Calculated properties

| crystal | symmetry | system | theory | remark | result | experiment |
|---|---|---|---|---|---|---|
| Cu3InTe4 | P-4m2 | (1 0 2) surface plane | RPBE | relaxed again to a volume 9% larger than its try's | energy of hydrogen adsorption with the revised Perdew–Burke–Ernzerhof (RPBE) functional -0.19 eV | - |
| CsDyW2O8 | C2/c | (1 1 0) surface plane | r2SCAN+rVV10 | 4f levels left out | IE (semilocal DFT) 6.11 eV; depth of the conduction band minimum below the vacuum level in semilocal DFT 2.24 eV | - |
| BaCu4Al8 | I4/mmm | - | r2SCAN+rVV10 | - | bulk modulus 96 GPa | - |
| SmRh | Pm-3m | (2 2 1) surface plane | DFT (r2SCAN) | - | surface energy per unit area 1.3 J m-2 | - |
| Mo2NiP | C2/m | (1 1 0) surface plane | DFT (r2SCAN) | - | r2SCAN-calculated oxygen adsorption energy ΔE_O -1.10 eV; r2SCAN-calculated nitrogen adsorption energy ΔE_N -1.10 eV; r2SCAN adsorption energy of N relative to that of O 0.002 eV | - |
| CaCu4Ag | Cmmm | - | DFT (r2SCAN) | - | ρ 6.99 g/cm3; E_compound − E_competing phases 19 meV atom⁻¹; cohesive energy 3.53 eV/atom; N(EF) 0.37 per eV per atom | - |
| Ag2InGaO4 | P2/m | - | DFT (r2SCAN) | - | ρ 7.23 g/cm3; E_compound − E_competing phases 27 meV atom⁻¹; cohesive energy 4.08 eV/atom | - |
| Na2GdCl5 | Pnma | - | hybrid DFT (HSE06) | - | calculated band-gap energy 5.8 eV | - |
| Ba2IrO4 | I4/mmm | (001) surface | DFT (r2SCAN) | - | surface energy per unit area 0.4 J m-2 | - |
| WMn2P12 | C2/c | - | DFT (r2SCAN) | - | volume 14 Å³ per atom | - |
| perovskite erbium chromite | - | - | r2SCAN+U+rVV10 | 4f moments left out | maximum magnetic moment on an individual atom 2.36 Bohr magnetons; magnetization 0.00 T; energetic preference for ferromagnetism over the lowest-lying alternative ordering -24 meV per magnetic atom | ordered moment = 5.2 μB (orthorhombic perovskite, for Er, neutron diffraction) |
| Sc5Te6 | C2/m | (1 0 -1) surface plane | r2SCAN+rVV10 | - | surface energy per unit area 0.5 J m-2 | - |
| Ca3PbSe4 | R-3m | - | hybrid DFT (HSE06) | - | calculated min. direct gap 2.53 eV; calculated Eg^SOC 2.07 eV | - |
| MgBeO2 | Pna21 | - | DFT (r2SCAN) | - | volume 9 Å³ per atom | - |
| Th8Pd30Zn2O | P4/mmm | no spin | DFT (r2SCAN) | - | formation energy from the elements -0.8 eV/atom | - |
| TiGe2O6 | C2/c | - | Slack's formula on r2SCAN+rVV10's elastic constants | - | lattice thermal conductivity at 300 K from the Slack model 6.1 W/mK | - |